Simulation summary

vdW-DF-cx gives Mn2Fe (C2/c) a density of states N(E) averaged over approximately E<sub>F</sub> ± 0.2 eV of 1.105 states/eV per atom. LDA gives Sn<sub>4</sub>CdTe<sub>5</sub> (I4) a density of states N(E) averaged over approximately E<sub>F</sub> ± 0.2 eV of 0.108 states/eV per atom. r²SCAN gives Pd7Zn (Fm-3m) a density of states N(E) averaged over approximately E<sub>F</sub> ± 0.2 eV of 1.351 states/eV per atom. LDA gives CuO (P42/mmc) a density of states N(E) averaged over approximately E<sub>F</sub> ± 0.2 eV of 0.561 states/eV per atom and an average v<sub>F</sub> of 2.955 10⁵ m/s. LDA predicts that Rh<sub>4</sub>Ti<sub>2</sub>SiGe (Cmmm) (biaxially strained by +0.75% in the (001) plane) has a density of states N(E) averaged over approximately E<sub>F</sub> ± 0.2 eV of 0.473 states/eV per atom. PBEsol gives CoTaGe (P6<sub>3</sub>mc) (remark: doubtful: the average over energy may be far from the value at the Fermi level itself, and can even change the other way) a density of states N(E) averaged over approximately E<sub>F</sub> ± 0.2 eV of 0.277 states/eV per atom. optPBE-vdW predicts that InLuYO<sub>2</sub> (I4mm) has a density of states N(E) averaged over approximately E<sub>F</sub> ± 0.2 eV of 0.534 states/eV per atom. r²SCAN gives MoWO<sub>4</sub> (Cmmm) a density of states N(E) averaged over approximately E<sub>F</sub> ± 0.2 eV of 0.296 states/eV per atom, a ħω_p (directional average) of 4.146 eV and a bulk resistivity × MFP, directional mean of 15.68 10⁻¹⁶ Ω m². optB86b-vdW predicts that Mo<sub>2</sub>NbSiC<sub>4</sub> (P3m1) has a density of states N(E) averaged over approximately E<sub>F</sub> ± 0.2 eV of 0.127 states/eV per atom. v2-sregTM gives GaZnSrN (P4/nmm) (remark: doubtful) a density of states N(E) averaged over approximately E<sub>F</sub> ± 0.2 eV of 0.271 states/eV per atom. HSE06 gives TaP2 (P6/mmm) a density of states N(E) averaged over approximately E<sub>F</sub> ± 0.2 eV of 0.495 states/eV per atom and an average v<sub>F</sub> of 7.922 10⁵ m/s. LDA+SOC predicts that beta-elemental tin (uniaxially strained by +1% along [001]) has a density of states N(E) averaged over approximately E<sub>F</sub> ± 0.2 eV of 0.460 states/eV per atom, an average v<sub>F</sub> of 12.54 10⁵ m/s, an energy relative to the unstrained structure of 0.555 meV per atom and a uniaxial stress σ (positive in tension) of 0.811 GPa. TM predicts that In2GaAs2Sb (P3m1) (+1.6% uniaxial strain along [0001]) has a density of states N(E) averaged over approximately E<sub>F</sub> ± 0.2 eV of 0.058 states/eV per atom, an energy relative to the unstrained structure of 1.892 meV per atom and a uniaxial stress σ (positive in tension) of 1.393 GPa. PBEsol predicts that Cu<sub>2</sub>Sr<sub>2</sub>GeSi (P4mm) has a density of states N(E) averaged over approximately E<sub>F</sub> ± 0.2 eV of 0.495 states/eV per atom, a Hill shear modulus of 31.94 GPa, a modulus of elasticity (Hill average) of 78.65 GPa, an elastic stiffness c11 of 121.8 GPa, an elastic stiffness c12 of 20.94 GPa and an elastic stiffness c13 of 32.46 GPa. LDA (VWN) predicts that SnCu<sub>3</sub> (P6<sub>3</sub>/mmc) (remark: doubtful) has a density of states N(E) averaged over approximately E<sub>F</sub> ± 0.2 eV of 0.287 states/eV per atom. HSE06 predicts that ScRhFeCd (F-43m) has a density of states N(E) averaged over approximately E<sub>F</sub> ± 0.2 eV of 0.897 states/eV per atom, a degree of spin polarisation around E<sub>F</sub> of -53.56 % and a largest local magnetic moment (spin contribution) of 3.244 μ_B.